Calculated properties

A neutral O vacancy defect (Vac(O)) in InLiO (#123) (24-atom cell) was studied in DFT (PBEsol), where its mean outward shift of the defect site's first shell of neighbours equals 0.162 Å and its largest shift of a host atom equals 0.199 Å.

Within hybrid DFT (HSE06), the (100) facet of wurtzite-derived ZnSiN₂ (7.9 Å film) is found to have an electron affinity of 3.1 eV.

Substitutional Hf on the Sc site (Hf(Sc)) in YScIn₂N₄ (#166) (1 in 4) was studied in DFT (r2SCAN), where its theoretical widest gap near the Fermi level equals 2.262 eV and its theoretical gap between filled and empty levels equals 0.000 eV.

The (0001) facet of ordered Sn₀.₅Ge₀.₅ (#166) (7.1 Å film, hydrogen-capped) was studied in rVV10, where its electron affinity equals 4.7 eV.

Within DFT (LDA), rock salt ZrC (#225) (remark: doubtful: it includes the strain energy of another functional's geometry) is found to have an energy of formation of -0.9 eV per atom. In the lab, it shows a formation enthalpy of -192 kJ/mol (face-centred cubic, 298 K).

Within DFT (PBE), neutral interstitial O (Oᵢ) in Si (32-atom cell) is found to have a theoretical widest gap near the Fermi level of 0.588 eV and a theoretical gap between filled and empty levels of 0.588 eV. Experimentally, undoped Si (adamantine, Fd-3m) has a band gap of 1.12 eV (300 K).

A 2D form of NbOBrI (#5) (1 layer) was studied in PBE+D3(BJ), where its electron affinity equals 4.7 eV.

Within hybrid DFT (HSE06), La₂SbF₂Cl (#99) is found to have a theoretical widest gap near the Fermi level of 0.602 eV and a theoretical gap between filled and empty levels of 0.602 eV.

Within DFT (PBE), the (100) surface of anatase TiO2 (I41/amd) (3.8 Å film) is found to have an ionization potential of 7.4 eV. When TiO2 (anatase, I41/amd) is measured, the ionisation energy is 7.3 eV (valence band maximum relative to vacuum).

Within DFT (LDA), gamma-SnF₂ (#92) (remark: doubtful: it includes the strain energy of another functional's geometry) is found to have an energy of formation of -2.4 eV per atom. When SnF2 (C2/c) is measured, the formation enthalpy is -648.5 kJ/mol (298.15 K).

Within GW (G0W0@PBE), K3TaO8 (I-42m) is found to have a theoretical band gap of 6.3 eV.

Within SevenNet-0 (machine-learned potential), TaW₆ (#69) is found to have an energy of formation of -0.1 eV per atom.

Substitutional Ti on the Sc site (Ti(Sc)) (8-fold site) in Sc₅Si₃ (#193) (10% Ti) was studied in TPSS (remark: doubtful: the average over energy may be far from the value at the Fermi level itself, and can even change the other way), where its density of states within about 0.4 eV of the Fermi level equals 0.744 states/eV per atom.

Within vdW-DF-C09, a 2D form of SnMoO₅ (#11) (2 layers) is found to have a cleavage energy of 0.7 J/m².

Within DFT (LDA), SnGeSi4O12 (C2) is found to have a mean electron mass of 0.91 electron masses.

A 2D form of PtS₂ (#164) (2 layers) was studied in DFT (PBEsol), where its ionization potential equals 5.6 eV.